Computed values

* amorphous ZrSiO4, one H2O molecule, at one cell's lowest site, centred 2.42 Å from the nearest atom of the undisturbed glass, closest contact H to O 1.60 Å, at rest: r2SCAN+rVV10 (remark: a learned potential made the glass; bonds of the glass change; for the intact gas, which may also react with the glass) largest harmonic wavenumber of the guest species with the host immobilized 3500 cm-1, 2nd highest harmonic frequency of the guest (host atoms fixed) 2950 cm-1, harmonic wavenumber ν̃ of the 3rd highest guest mode in a rigid glass matrix 1610 cm-1, 4th highest harmonic frequency of the guest (host atoms fixed) 990 cm-1, 5th highest harmonic frequency of the guest (host atoms fixed) 820 cm-1, 6th highest harmonic frequency of the guest (host atoms fixed) 610 cm-1
* tetragonal SrTiO3 (I4/mcm, no. 140), Ir-on-Ti substitution (IrTi), spin-polarized, total moment 3 μB at charge state +2 and 2 μB at charge state +1: HISS (remark: depends on the cell's size; may include a distortion of the host itself; this method missed its lab check) (+/2+) charge transition level above the VBM 1.50 eV, (+/2+) charge transition level below the CBM 2.56 eV
* 4H-SiC (P6_3mc, no. 186), complex formed by an interstitial O atom and interstitial C (O_i–C_i), spin-polarized, total moment 1 μB at charge state -1 and 0 μB at charge state -2: r²SCAN (remark: such barriers missed their lab check, and real ones can be far lower) classical barrier to electron trapping by the defect in charge state -1, from configuration-coordinate curves 0.26 eV, Marcus electron-capture barrier, q = -1 0.14 eV, ΔEb for h⁺ capture (Marcus), initial charge state -2 1.44 eV
* zinc-blende GaP, complex formed by a S-on-P substitution and a S-on-P substitution (SP–SP), charge +1, spin 1/2, about C2v symmetry, nucleus: P with 4 Ga at 2.35 to 2.36 Å, 9.75 Å from the atom with the most spin, mean of 2 alike: HSE (remark: this charge is never the stable one; rough, as it's sensitive to the k-mesh; the isotropic part lacks core polarization) A_iso(³¹P) 31.7 MHz, ³¹P dipolar HFC A_dip (A∥ = A_iso + 2A_dip) 0.93 MHz
* low-cristobalite SiO2 (101) facet terminated by single silanols at 4.9/nm², N atom (in C12H31GaN3; bonded to 2 C and Ga; accepting an H bond from O) of reacted Ga(NEt2)3 (turned into C12H31GaN3 (with H from the slab, on O)), at a coverage of 0.61/nm²: r2SCAN on r2SCAN+rVV10 geometries (remark: other products may be lower) ground-state q_Bader(N) -1.24 e, net Bader charge of the core-ionized nitrogen atom, core-hole charge included -1.18 e, screening electrons gained by the adsorbate with the core hole (Bader count, which overstates charge transfer) 0.15
* an extra O atom in amorphous Ti35Si22N43, in one cell, at the most stable site, with nearby atoms Si 1.63, Ti 2.02, Ti 2.14 Å away: r²SCAN (remark: a most stable site has a host atom moved to another place, and a lower one may have been missed; a learned potential made the glass) O vib. freq. (lowest of 3, fixed host) 266 cm-1, partial-Hessian vibrational frequency (only the O atom displaced, middle of three modes) 362 cm-1, frequency of the highest of three localized O vibrations with the host held fixed 814 cm-1
* cubic Cd1 Te1 (F-43m, no. 216), sheared along [-1-12] on (111), cell otherwise free to relax: r²SCAN d(Cd–Te) of the most stretched bond at shear strain γ = 0% 2.838 Å, d(Cd–Te) of the most stretched bond at shear strain γ = 1.4% 2.838 Å, d(Cd–Te) of the most stretched bond at shear strain γ = 3.5% 2.840 Å, d(Cd–Te) of the most stretched bond at shear strain γ = 7% 2.842 Å, d(Cd–Te) of the most stretched bond at shear strain γ = 10.5% 2.848 Å, d(Cd–Te) of the most stretched bond at shear strain γ = 14% 2.856 Å
* ferroelectric orthorhombic (Pca2_1) Hf0.5Zr0.5O2(111) sandwiched between short-circuited Rh(111) electrodes, 6 cation planes thick, ordered alloy, fcc Rh strained to fit the film, abrupt single-domain model, polarization counted from cubic fluorite, with 1/2 O removed for each outermost cation at its top interface: RPBE on r2SCAN+rVV10 geometries (remark: not checked against measurements; such voltages were far off in lab checks, mostly with the wrong sign) built-in voltage Vbi (top minus bottom electron barrier, D = 0) -0.21 V
* wet-etch step in which H3PO4 in water breaks the Mo-O bond of the MoO3 cluster model MoO2(OH)-OMoO2OH, with 2 extra explicit water molecules and 1 M etchant, route where the new group first attaches to the metal: ωB97M-V/C-PCM//B3LYP-D4 (remark: this method missed its lab check; a lower path may exist; the metal has fewer neighbors than in many solids, so may react far more easily than its film; the metal may hold too few waters; ωB97M-V's barriers on metals are below measured ones; forms with a further bridge, which can be much lower, were left out) Gibbs free energy barrier at 25 °C (largest rise from the reactants or any preceding minimum) 56.2 kJ/mol, log₁₀(k_TST/s⁻¹) per bond (25 °C, [etchant] = 1 M) 2.9
* fluorinated bixbyite Y2O3(111), with 3.1 bridging F per nm², C atom (in C5H7O2; bonded to O and 2 C; one of 2 alike) of reacted acetylacetone (enol) (split into C5H7O2 (on Y) and H (on O)), coverage 0.52 per nm²: r2SCAN on r2SCAN+rVV10 geometries (remark: other products may be lower) ground-state q_Bader(C) 0.84 e, highest minus lowest initial-state C 1s core-level shift (CLS) among like atoms 0.07 eV
* BN (F-43m), Be on B's site next to Be on B's site, charge -1, spin 1/2, about C2v symmetry, nucleus: B with 4 N at 1.55 to 1.58 Å, 3.96 Å from the atom with the most spin, mean of 2 alike: HSE CQ(¹¹B) -0.27 MHz, EFG asymmetry parameter η 0.76, net unpaired spin inside the atomic Voronoi polyhedron 0.006 electrons, spin-up minus spin-down p occupation in the atom's PAW sphere 0.004 electrons
* dissociation of adsorbed CH3CCHC into CH2CCHC* and H* on Al-terminated Ni2Al3(10-11): r2SCAN+rVV10//rev-vdW-DF2 (remark: the same calculation in rev-vdW-DF2 missed its lab check) barrier height from the adsorbed reactant to the transition state 1.15 eV
* sphalerite-type ZnS(110) with a 2:1 mix of molecular and dissociated (SH + H) H2S, totaling one molecule per surface Zn, band of the bend of SH bonded to three Zn (the higher in wavenumber of 2 such; one mode per cell) at the reacting site after the step S-H* + HfCl4 → S-HfCl3* + HCl, 1.2 nm² surface cell: GGA-PBEsol (remark: not checked against measurements; the product may have lower forms) infrared band strength per cell for out-of-plane polarisation 0.9 km/mol
* Ge(111) with a monolayer of H (one on each outermost Ge atom), etch step (*Ge)GeH3 + HCl(g) → *GeH + GeH3Cl(g) (HCl breaking the last Ge-Ge back bond), cell area 1.25 nm²: r2SCAN+rVV10 Ge-Cl distance at the transition state (a bond that the reaction forms) 2.90 Å, Ge-H distance at the transition state (a bond that the reaction forms) 1.76 Å, chlorine–hydrogen separation in the transition state for the bond that breaks 2.05 Å, scissile Ge–Ge bond length in the transition-state geometry 2.87 Å, TS imaginary frequency (lower bound) 239 cm-1
* a-In-Zn-O (cation ratio In:Zn = 5:1), O atom (bonded to 3 In and 2 Zn; to 3 In and 1 Zn without the defect; 3.99 Å from the defect) at an O vacancy holding one H (charge +1; as H on metal; the missing O was bonded to 2 In and 1 Zn; nearest metals Zn at 1.9 Å, In at 2.2 Å, In at 2.6 Å, Zn at 2.7 Å and In at 3.3 Å): r²SCAN (remark: not checked against measurements; a learned potential made the glass; includes a lasting rearrangement of the glass; without the cell's charged background, about 0.2 eV higher per unit of positive charge; with the core hole its sign may differ) O 1s binding energy shift without final-state effects, relative to the O average in the defect-free film 0.00 eV, initial-state oxygen 1s core-electron binding energy minus that of the same atom without the defect -0.18 eV
* o-HfO2 (Pca2_1, no. 29), complex formed by a Si-on-Hf substitution and a F-on-O substitution (SiHf–FO), charge +1, at a 3-fold site of O, C1 symmetry, atom: the defect's F, with 2 Hf as neighbours: r²SCAN single-atom spring constant k_max along the stiffest direction with all other atoms clamped 15.0 eV/Å², on-site IFC (intermediate axis, other atoms fixed) 6.71 eV/Å², on-site force constant along the softest direction (all other atoms fixed) 3.64 eV/Å²